Calculated properties

PBEsol predicts that CaSbSc (space group P4/nmm, No. 129) (remark: doubtful) has a ρ_ab (phonon-limited, 300 K) of 76.48 μΩ·cm, a c-axis ρ_e-ph at 300 K of 99.03 μΩ·cm, an EPC constant λ of 0.379 and a mean free path of electrons at 300 K of 3.958 nm.

PBEsol predicts that Ir2Pt (space group I4/mmm, No. 139) has a ρ_ab (phonon-limited, 300 K) of 6.997 μΩ·cm, a c-axis ρ_e-ph at 300 K of 8.757 μΩ·cm, an EPC constant λ of 0.428 and a mean free path of electrons at 300 K of 6.380 nm.

PBEsol gives platinum monogermanide (space group P4/nmm, No. 129) a ρ_ab (phonon-limited, 300 K) of 11.58 μΩ·cm, a c-axis ρ_e-ph at 300 K of 10.52 μΩ·cm, an EPC constant λ of 0.201 and a mean free path of electrons at 300 K of 20.30 nm.

r2SCAN predicts that AuHf2V (space group P4/mmm, No. 123) (on the lattice of Ti2VAu) has a ρ_ab (phonon-limited, 300 K) of 21.37 μΩ·cm, a c-axis ρ_e-ph at 300 K of 26.27 μΩ·cm, an EPC constant λ of 0.604 and a mean free path of electrons at 300 K of 3.856 nm.

r2SCAN gives BaZn2GaSn (space group I4mm) a ρ_ab (phonon-limited, 300 K) of 25.68 μΩ·cm, a c-axis ρ_e-ph at 300 K of 34.55 μΩ·cm, an EPC constant λ of 0.522 and a mean free path of electrons at 300 K of 7.234 nm.

PBEsol gives SrCa2Cu (space group P4mm) (on the lattice of SrCa2Au) a ρ_ab (phonon-limited, 300 K) of 23.03 μΩ·cm, a c-axis ρ_e-ph at 300 K of 20.94 μΩ·cm, an EPC constant λ of 0.241 and a mean free path of electrons at 300 K of 10.45 nm.

r2SCAN predicts that InMg2Rh3 (space group P4/mmm, No. 123) has a ρ_ab (phonon-limited, 300 K) of 4.392 μΩ·cm, a c-axis ρ_e-ph at 300 K of 5.457 μΩ·cm, an EPC constant λ of 0.144 and a mean free path of electrons at 300 K of 23.30 nm.

r2SCAN predicts that rock-salt hafnium nitride (+1% biaxial strain in the (111) plane) has a ρ_ab (phonon-limited, 300 K) of 16.52 μΩ·cm, a c-axis ρ_e-ph at 300 K of 16.86 μΩ·cm, an EPC constant λ of 0.987 and a mean free path of electrons at 300 K of 4.137 nm. In the lab, unstrained HfN (fcc, Fm-3m) shows a resistivity of 33 μΩ cm. In the lab, unstrained HfN (rock-salt, Fm-3m) shows a resistivity of 33 μΩ cm (bulk, approximate).